| Crystal | Space group | Case | Functional | Calculated bandgap [eV] | experiment |
|---|---|---|---|---|---|
| C16H11ITe | P1 | - | HSE06+D3 | 1.18 | - |
| chalcopyrite silver aluminum diselenide | - | (001) plane strained biaxially by -1% | DFT (PBEsol) | 1.08 | unstrained AgAlSe2 (chalcopyrite, I-42d): band gap = 2.55 eV |
| ZnPb3S4 | R-3m | - | HSE06 hybrid DFT | 0.67 | - |
| FeNb6Sb2 | P-62m | using the Zr6FeSb2 cell parameters | r2SCAN meta-GGA | 0.00 | - |
| Ti5Pt4Au | P4/mmm | - | r2SCAN meta-GGA | 0.00 | - |
| C2H4N2S2 | P21/c | pressure: 1 GPa | DD-r2SCANH | 4.08 | - |
| SrCu4Sn2 | I4/mcm | +2.4% biaxial strain in the (001) plane | AM05 | 0.00 | - |
| HfNi2Ru4Zn | Amm2 | -0.75% biaxial strain in the (001) plane | AM05 | 0.00 | - |
| Ti2Pt2S6TeSe | P1 | - | PBEsol+DMFT | 0.45 | - |
| PdIr3Ce2Si4 | P-4m2 | - | HSEsol | 0.00 | - |
| In3As2Sb | P-3m1 | +2.4% [0001] uniaxial strain | HSE06 hybrid DFT | 0.00 | - |
| AuAgPd2In | R3m | - | DFT (PBEsol) | 0.00 | - |
| PbSn4 | P-3m1 | - | HSE06 hybrid DFT | 0.00 | - |
| Sc6UO12 | R-3 | - | N12 | 1.92 | - |
| Al3InPSb3 | Pmm2 | - | HSE06 hybrid DFT | 1.10 | - |
| GaInPSb | P2221 | (001) plane strained biaxially by +1% | DFT (PBEsol) | 0.00 | - |
| LaNiGa3 | I4mm | - | HSE06 hybrid DFT | 0.00 | - |
| AgYTe2 | C2/m | - | DFT-LDA | 0.87 | - |
| Rh3Co4Ni | Pm | - | r2SCAN meta-GGA | 0.00 | - |
| Bi2Ga2Ca | P63/mmc | - | r2SCAN+rVV10 | 0.00 | - |
| ZnAgZr | P-62m | - | DFT-LDA | 0.00 | - |
| tetragonal diruthenium trisilicide | - | - | SCAN+rVV10 | 0.52 | band gap = 0.44 eV (tetragonal, high-temperature phase, above 1200 K, high-temperature resistivity) |
| SnTi2Hf2S10 | C2/m | +2.4% biaxial (100) strain at constant perpendicular cell length | HSE06+D3(BJ) | 1.28 | - |
| LaTiNO2 | Pmma | - | DFT-LDA | 0.73 | - |
| Cs2Tl3I2Br3 | C2/m | - | HSE06 hybrid DFT | 3.54 | - |
| LiBSe2 | I-42d | - | HSE06 hybrid DFT | 2.84 | - |
| SbGaF6 | R-3 | - | HSE06 hybrid DFT | 5.24 | - |
| Ni8PdAuSn2 | P-1 | at 7.5 GPa | DFT (PBEsol) | 0.00 | - |
| Cd2Zn4Ru | I4/mmm | - | DFT (PBEsol) | 0.00 | - |
| RuMoNb2 | P4/mmm | - | OFR2 | 0.00 | - |
| Sn4Ge5Si5 | R3m | +2% biaxial strain in the (0001) plane | rSCAN | 0.00 | - |
| MoZrTi2S8 | P2/m | - | TM | 0.00 | - |